DFT results

Within MACE-MPA-0+D3(BJ) (machine-learned potential), PbMnBr2I2 (C2/m) is found to have a shear modulus (Hill average) of 8.61 GPa, a Young's modulus (Hill average) of 21.72 GPa and a Poisson's ratio (Hill average) of 0.261.
Within GGA-PBEsol, InGa5B2Sb8 (R3m) (-2% strain applied along the [11-20] axis) is found to have a theoretical band gap of 0.00 eV.
Within PET-OMAD-S (machine-learned potential), Sc4SiSe3 (I4/mmm) (+2% uniaxial strain along [100]) is found to have a lowest optical phonon at the zone centre (negative if imaginary) of 89.04 cm⁻¹.
La2Sc3P4As (Imm2) was studied in GGA-PBEsol, where its formation energy equals -1.42 eV per atom.
Sr2InSi (strontium indium silicide) (Amm2) was studied in r2SCAN meta-GGA, where its electron-phonon coupling constant λ equals 0.200 and its electrons' mean free path at 300 K equals 8.360 nm.
Within OFR2, Ti2VSn (Ama2) (remark: doubtful: it includes the strain energy of another functional's geometry) is found to have a formation energy of -0.21 eV per atom.
CsPSSe2 (Immm) (-1.6% strain applied along the [100] axis) was studied in PET-OMAD-S (machine-learned potential), where its lowest optical phonon at the zone centre (negative if imaginary) equals 16.01 cm⁻¹.
Within PET-OMat-S (machine-learned potential), Zr2Ir (I4/mcm) (+3% shear strain between [100] and [001]) is found to have a lowest optical phonon at the zone centre (negative if imaginary) of 90.05 cm⁻¹.
CsRb2TcO4 (I-4) was studied in HISS (remark: doubtful), where its hole mass (harmonic mean over directions) equals 7.773 m_e.
CaCuP (calcium copper phosphide) (P6_3/mmc) was studied in GGA-PBEsol, where its density of states within about 0.2 eV of the Fermi level equals 0.152 states/eV per atom, its shear modulus (Hill average) equals 55.20 GPa, its Young's modulus (Hill average) equals 134.9 GPa, its elastic constant C11 equals 198.3 GPa, its elastic constant C12 equals 50.81 GPa and its elastic constant C13 equals 42.57 GPa.
intermetallic In2Sc5TiAg4 (I4/mmm) was studied in SevenNet-0 (machine-learned potential) (remark: doubtful: it relaxed to a cell whose proportions differ from the given one's by over 8%), where its transverse speed of sound in a polycrystal equals 1.458 km/s and its elastic Debye temperature equals 179.2 K.
NbNiCo4 (F-43m) (on the lattice of NbIrCo4) was studied in HSE06 hybrid DFT, where its magnetic moment equals 1.13 μB per atom.
Within MACE-MPA-0 (machine-learned potential), ScAl4P3Se3 (Pmm2) (remark: without LO-TO splitting) is found to have a highest zone-center phonon of 405 cm⁻¹.
Within r2SCAN meta-GGA, Al6PAs5 (P-4m2) is found to have a lowest optical phonon at the zone centre (negative if imaginary) of 69.43 cm⁻¹, a mean lattice thermal conductivity at 300 K of 57.65 W/(m K), a lattice thermal conductivity across the c axis at 300 K of 66.01 W/(m K), a lattice thermal conductivity along the c axis at 300 K of 40.92 W/(m K) and a mean lattice thermal conductivity at 300 K with a single isotope of each element of 57.65 W/(m K).
Within r2SCAN meta-GGA, ZrV3C4 (Pm-3m) (on the lattice of ZrTa3C4) is found to have a density of states within about 0.2 eV of the Fermi level of 0.678 states/eV per atom.
Within SCAN+rVV10, Li2RhO2F (P-3m1) is found to have a formation energy of -2.12 eV per atom.
intermetallic Ta5Pd2 (I4/mmm) was studied in HSE06 hybrid DFT, where its volume equals 17.1 Å³ per atom.
Within r2SCAN meta-GGA, ZrVBi (I4/mmm) (on the lattice of ZrVSb) (remark: without LO-TO splitting) is found to have a highest zone-center phonon of 292 cm⁻¹.
Within BEEF-vdW, intermetallic SrCaPd2Au8 (Imm2) is found to have a volume of 21.7 Å³ per atom.
Within r2SCAN meta-GGA, InBSb2 (P-4m2) is found to have a formation energy of 0.28 eV per atom.
Within r2SCAN meta-GGA, intermetallic Au2PtZn4 (R-3m) is found to have a formation energy of -0.33 eV per atom.
L21 TiRu2Si was studied in PET-OMAD-S (machine-learned potential) (remark: without LO-TO splitting), where its highest zone-center phonon equals 303 cm⁻¹.
intermetallic HfAl5 (Cmmm) was studied in vdW-DF3-opt2, where its formation energy equals -0.20 eV per atom.
TiMnSn2O8 (titanium manganese tin oxide) (Immm) was studied in GGA-PBEsol (remark: without LO-TO splitting), where its highest zone-center phonon equals 773 cm⁻¹.